DFT results

## a-Al2O3 surface, F surface density 7.2 nm⁻², ligand transfer F* + SiCl3(CH3) → Cl* + SiFCl2(CH3), which hands Cl to a top Al atom (originally bonded to 2 O and 2 F), 1.11 nm² supercell
ωB97M-V//r2SCAN+rVV10 results
remark: r2SCAN+rVV10 missed its lab check on barriers; a more strongly bound state lies off this path; one patch of a glass that a learned potential made; the barrier may be largely the molecule's release from another site; the surface is metastable, as it has a lower form
maximum energy climb along the path through desorption, from any state to a later one: 0.72 eV

## fluorine-terminated (0001) surface of α-quartz SiO2 (9.7 F atoms per nm²), etch step (*O)2SiF2 + HF(g) + NH3(g) → (*O)SiF3 + *OH + NH3(g) (HF breaking the Si-O back bond, with NH3 as the proton's relay), cell area 1.44 nm²
r2SCAN+rVV10 results
remark: this method missed its lab check on barriers; a barrierless path may exist; a better way to the gas may need less; a higher saddle may lie on the way; the saddle covers only a later part of the step
overall activation barrier including desorption (largest uphill energy difference from any state to a later one): 0.93 eV

## nitrogen outdiffusion at the ruthenium (10-11) surface, 10.6 at./nm² of adsorbed N (7 per simulation cell), weakest-bound atom migrating from the deeper (2.15–4.3 Å) to the shallower (≤ 2.15 Å) subsurface region, most stable site in each, others as surface spectators
BEEF-vdW on rescaled rev-vdW-DF2 geometries results
remark: not checked against measurements
overall barrier height excluding zero-point energy: 0.64 eV

## NH2- and H-covered AlN(10-10), each outermost Al bearing one NH2 and each outermost N one H, reaction N-H* + N-Hf(NH2)3* → (N)2Hf(NH2)2* + NH3 (condensation; following N-H* + HfCl4 → N-HfCl3* + HCl and then N-HfCl3* + NH3 → N-HfCl2(NH2)* + HCl and then N-HfCl2(NH2)* + NH3 → N-HfCl(NH2)2* + HCl and then N-HfCl(NH2)2* + NH3 → N-Hf(NH2)3* + HCl; the grafted Hf is bonded to one NH and one NH2 of the surface), 0.93 nm² supercell
HSE06-D3(BJ)//r2SCAN+rVV10 results
remark: not checked against measurements; the path ends above the lowest product, and the step's own rise may be far lower
overall barrier height, largest energy difference between any state and a later, higher one, counting desorption: 1.45 eV

## hydroxylated wurtzite ZnO(0001), with 5.6 bridging OH per nm², reaction O-H* + ZrCp(NMe2)3 → O-Zr(C5H5)(NMe2)2* + HNMe2 (first ligand exchange), 1.08 nm² cell
rev-vdW-DF2//r2SCAN+rVV10 results
remark: r2SCAN+rVV10 missed its lab check on barriers; other bonds change too; the path ends above the lowest product, and the step's own rise may be far lower; the polar slab has an unscreened field
overall barrier height, largest energy difference between any state and a later, higher one, counting desorption: 0.32 eV

## fluorinated monoclinic ZrO2(-111) surface at a F coverage of 18.0 nm⁻², ligand transfer F* + AlCl2(CH3) → Cl* + AlFCl(CH3), which hands Cl to a top Zr atom (originally bonded to 5 F and 3 O), 1.33 nm² supercell
ωB97M-V//r2SCAN+rVV10 results
remark: r2SCAN+rVV10 missed its lab check on barriers; a higher saddle may lie on the way; a more strongly bound state lies off this path; the barrier may be largely the molecule's release from another site; the starting site has a lower form; the surface is metastable, as it has a lower form
maximum energy climb along the path through desorption, from any state to a later one: 1.62 eV

## RuAl(110) with 1.0 Br per nm² on its terrace, etch step *Ru + *Br → RuBr(g) (the Ru is an adatom, and takes Br from the terrace), 1.00 nm² cell
r2SCAN+rVV10 results
remark: not checked against measurements; its electronic state is in doubt; r2SCAN+rVV10's magnetism here may be an artefact; the open-shell product is less sure
maximum energy climb along the path through desorption, from any state to a later one: 5.36 eV

## inward hopping of C atoms at the NiSi(010) surface with Ni/Si termination, b < a < c, C coverage 1.7 nm⁻², from the lowest-energy adsorption site to the lowest-energy site at depth ≤ 2.15 Å
RPBE on rescaled rev-vdW-DF2 geometries results
remark: not checked against measurements; the saddle leads to a state with a displaced host atom
overall barrier height excluding zero-point energy: 1.38 eV

## Ge(111) with a single hydrogen atom chemisorbed on each first-layer germanium atom, etch step (*Ge)GeF3 + HF(g) + HF(g) → *GeH + GeF4(g) + HF(g) (HF breaking the last Ge-Ge back bond, with a second HF as the proton's relay; once the site has reacted with 2 HF), cell area 1.25 nm²
HSE06-D3(BJ)//r2SCAN+rVV10 with a ωB97M-V cluster correction results
remark: r2SCAN+rVV10 missed its lab check on barriers; a better way to the gas may need less; other bonds change too; the product probably lies well above its usual form
overall activation barrier including desorption (largest uphill energy difference from any state to a later one): 2.48 eV

## MgF2(110) facet, ligand transfer F* + AlCl(CH3)2 → CH3* + AlFCl(CH3), which hands CH3 to a top Mg atom (originally bonded to 5 F), 1.58 nm² supercell
ωB97M-V//r2SCAN+rVV10 results
remark: r2SCAN+rVV10 missed its lab check on barriers; a higher saddle may lie on the way; a lower path may exist; the barrier may be largely the molecule's release from another site; the product has a lower form; the saddle may be that of another motion
maximum energy climb along the path through desorption, from any state to a later one: 3.90 eV

## fluorine-terminated bixbyite-type In2O3(111) with a F surface density of 3.4 nm⁻², ligand transfer F* + HBr → Br* + HF, which hands Br to a top In atom (originally bonded to 3 O and 3 F), 1.78 nm² supercell
RPBE//r2SCAN+rVV10 results
remark: r2SCAN+rVV10 missed its lab check on barriers; a barrierless path may exist; a more strongly bound state lies off this path; the reagent may bind far more strongly at the surface's O
maximum energy climb along the path through desorption, from any state to a later one: 0.72 eV

## outward transport of oxygen atoms at the NbSi2 (10-12) facet terminated by silicon, areal density 1.0 O atoms/nm², from the strongest binding site no more than 2.15 Å below the surface to the strongest one on it
r2SCAN+rVV10 on rescaled rev-vdW-DF2 geometries results
remark: not checked against measurements; the saddle leads to a state with a displaced host atom
overall barrier height excluding zero-point energy: 0.10 eV

## near-surface diffusion of O away from the bulk in Co/Si-terminated CoSi2(110), 9.9 at./nm² of adsorbed O (8 per simulation cell), weakest-bound atom migrating from the deeper (2.15–4.3 Å) to the shallower (≤ 2.15 Å) subsurface region, most stable site in each, others as surface spectators
r2SCAN+rVV10 on rescaled rev-vdW-DF2 geometries results
remark: not checked against measurements
overall barrier height excluding zero-point energy: 0.66 eV

## out-diffusion of F at the C54-TiSi2(131) surface terminated by both Si and Ti, axes a < b < c, the most weakly bound atom of an adsorbed layer of 5.4 F atoms/nm² (4 per cell), with the others left on the surface, from its most stable site 2.15 to 4.3 Å deep to that up to 2.15 Å deep
RPBE on rescaled rev-vdW-DF2 geometries results
remark: not checked against measurements; metastable, as a structure with a displaced host atom lies lower; the saddle leads to a state with a displaced host atom
overall barrier height excluding zero-point energy: 1.25 eV

## outward diffusion of B at the Cu(100) surface, 1.7 B atoms/nm², from its most stable site 2.15 to 4.3 Å deep to that up to 2.15 Å deep
BEEF-vdW on rescaled rev-vdW-DF2 geometries results
remark: not checked against measurements; a whole plane shifted sideways, so it may depend on the slab's size
overall barrier height excluding zero-point energy: 0.60 eV

## outward migration of H at the γ-TiAl(110) surface with Al termination, indices of the four-atom cell, 1.5 H atoms/nm², from its most stable site 2.15 to 5 Å deep to that up to 2.15 Å deep
BEEF-vdW on rescaled rev-vdW-DF2 geometries results
remark: not checked against measurements
overall barrier height excluding zero-point energy: 0.54 eV